| formula | space group | functional | remark | result |
|---|---|---|---|---|
| Im-3m Mo (110) on an I-42d CuAlS2 (101) substrate | - | r2SCAN+rVV10 | - | minimum atom–atom distance between film and substrate 2.40 angstrom; interface dipole 0.0561 eV |
| Ir3Pt on amorphous Al2O3 | - | r2SCAN with HSE06 band edges | a learned potential made the glass; doubtful | hole Schottky barrier 3.17 eV |
| F-43m GaAs (110) on a Pm-3m SrZrO3 (100) substrate, fit 3 | - | r2SCAN+rVV10 | - | W_sep 0.850 J m-2; minimum atom–atom distance between film and substrate 1.92 angstrom; interface dipole 1.81 eV |
| R-3 Y6WO12 (11-20) on a P63/mmc WS2 (0001) substrate | - | r2SCAN+rVV10 | - | W_sep 0.433 J m-2; minimum atom–atom distance between film and substrate 2.86 angstrom; interface dipole -0.381 eV |
| Fm-3m VN(100) on Pm-3n V3Ge(100) | - | r2SCAN+rVV10 | - | W_sep 3.53 J m-2; minimum atom–atom distance between film and substrate 1.86 angstrom; contact potential difference Φ(VN) − Φ(V3Ge) -0.194 eV |
| Fm-3m TiN(100) on Fm-3m Cs2GeF6(110) | - | r2SCAN+rVV10 with HSE06 band edges | this method failed a lab check: a barrier's change between two metals on one substrate | electron Schottky barrier 0.858 eV; hole Schottky barrier 7.94 eV |
| Fm-3m SrF2(110) on Fm-3m KCl(100) | - | r2SCAN+rVV10 | - | W_sep 0.320 J m-2; minimum atom–atom distance between film and substrate 2.72 angstrom; interface dipole -0.440 eV |
| Pca21 CoAsS (120) on top of Fm-3m Li2O (111) | - | r2SCAN+rVV10 with HSE06 band edges | - | valence-band offset (CoAsS minus Li2O) 0.890 eV; conduction-band offset (CoAsS minus Li2O) -3.99 eV |
| Al2VO4 | Imma, No. 74 | DFT (r2SCAN) | - | volume 9.6 Å³ per atom |
| Fm-3m Al(100) on R-3m BaGeF6(10-10), fit 4 | - | r2SCAN+rVV10 | - | minimum atom–atom distance between film and substrate 1.99 angstrom; interface dipole 0.454 eV |
| Ni9AlGe2 | P4/mmm | DFT (r2SCAN) | - | compression modulus 211 GPa |
| Fm-3m NaCl (100) on top of Pm-3m TlCl (110), fit 2 | - | r2SCAN+rVV10 with HSE06 band edges | - | valence-band offset (NaCl minus TlCl) -1.48 eV; conduction-band offset (NaCl minus TlCl) 2.94 eV |